Within GFN1-xTB (tight binding), SnGe7 in P3m1 is found to have a cell volume per atom of 25 Å³ per atom.
Within r²SCAN, AlI3O9 in P63 is found to have a total (electronic + ionic) dielectric constant of 8.
Cd3SSeTe in P3m1 (biaxially strained by -2% in the (11-20) plane) was studied in PET-OMAD-S (machine-learned potential), where its energy relative to the unstrained structure equals 5.348 meV/atom and its mean in-plane stress (negative in compression) equals -1.498 GPa.
Within PBE, Hf4SiC in Imma is found to have a N(E) within ~0.4 eV of E_F of 0.585 states/eV per atom.
PdFe in P-6m2 was studied in PBEsol, where its C12 equals 155.6 GPa, its C13 equals 123.8 GPa, its C33 equals 344.3 GPa, its C44 equals 62.59 GPa, its largest local spin magnetic moment μ_spin equals 2.812 μ_B and its intraband plasma frequency ω_p (isotropic average) equals 6.033 eV. In experiments on PdFe (CuAu (L1_0) type, ordered, P4/mmm), the ordered moment is 2.9 μB (for Fe, extrapolated to 0 K, neutron diffraction and magnetization).
Within PET-OMat-S (machine-learned potential), SiSe2 in I-42d (on the lattice of GeSe2) is found to have an incompressibility of 13 GPa.
Al3SbAs2 in P3m1 (biaxially strained by -3% in the (0001) plane) was studied in PBE (remark: without LO-TO splitting), where its maximum zone-center phonon frequency (no LO-TO splitting) equals 373 cm⁻¹.
HfGeN2 in C2/m was studied in PBEsol, where its cell volume per atom equals 13 Å³ per atom.
In2Ag2SeTe3 in C2 (biaxially strained by +1.2% in the (001) plane) was studied in PBEsol, where its cell volume per atom equals 32 Å³ per atom.
Within PBEsol, Bi2MnMg in P4/nmm is found to have a cell volume per atom of 24 Å³ per atom.
Within PBE+D4, Ga4Al4P5As3 in Cm (remark: doubtful: it includes the strain energy of another functional's geometry) is found to have a heat of formation of -0.4 eV atom⁻¹.
A nanosheet of Pt2WS6 was studied in r²SCAN, where its N(E) within ~0.2 eV of E_F equals 0.600 states/eV per atom.